First-principles data

Task: estimate the B2GP-PLYP-D3(BJ)//ωB97X-D3(BJ) result for the gas-phase ion-pair formation e⁻ + AlHCl2 → AlHCl⁺ + Cl⁻ + e⁻ (remark: not checked against measurements).
Answer: thermochemical threshold energy at 0 K 8.89 eV

Task: estimate the PBE0-D3(BJ)//ωB97X-D3(BJ) result for the gas-phase dissociative ionization e⁻ + Si(OMe)3(StBu) → Si(OMe)2(StBu)⁺ + OCH3 + 2 e⁻ (remark: not checked against measurements).
Answer: thermochemical threshold energy at 0 K 10.68 eV

Q: What does B2GP-PLYP-D3(BJ)//ωB97X-D3(BJ) give for the gas-phase dissociative electron attachment e⁻ + WF5(SMe) → WF5 + SMe⁻ (remark: not checked against measurements)?
A: The thermochemical threshold energy at 0 K is 0.76 eV.

Q: What does CCSD(T)//ωB97X-D3(BJ) give for the Si(SH) + Cl⁺ + 2e⁻ channel in the electron ionization of gas-phase SiCl(SH) (remark: not checked against measurements)?
A: The thermochemical threshold energy at 0 K is 17.20 eV.

Q: What does PBE0-D3(BJ)//ωB97X-D3(BJ) give for NH2⁻ formation from gaseous TiCl(NH2)3 by electron-induced ion-pair dissociation, leaving TiCl(NH2)2⁺ (remark: not checked against measurements)?
A: The thermochemical threshold energy at 0 K is 10.14 eV.

Q: What does r²SCAN-D4//ωB97X-D3(BJ) give for the gas-phase dissociative electron attachment e⁻ + Pt(CO)2(PF3) → Pt(CO)2⁻ + PF3 (remark: not checked against measurements)?
A: The thermochemical threshold energy at 0 K is 0.02 eV.

Q: What does PBE0-D3(BJ)//ωB97X-D3(BJ) give for the gas-phase dissociative ionization e⁻ + Y(EtCp)3 → Y(EtCp)2⁺ (rearranged) + EtCp + 2 e⁻ (remark: not checked against measurements)?
A: The thermochemical threshold energy at 0 K is 8.15 eV.

Task: estimate the PBE0-D3(BJ)//ωB97X-D3(BJ) result for the gas-phase dissociative electron attachment e⁻ + IrClBr3 → IrBr3⁻ + Cl (remark: not checked against measurements; a ground state's spin is unsure).
Answer: thermochemical threshold energy at 0 K -0.93 eV